Simulation summary

Calculations on LiCa2MgN2 in R3m with r²SCAN yield a bulk modulus of 47 GPa.
With r²SCAN, we obtain for Ta5Ru3 in Im-3m a bulk modulus of 256 GPa.
Calculations on MgPtO3 in R3c with r²SCAN yield a bulk modulus of 201 GPa.
With r2SCAN+D4, we obtain for ZrO(SeO3) in Pnma a bulk modulus of 68 GPa.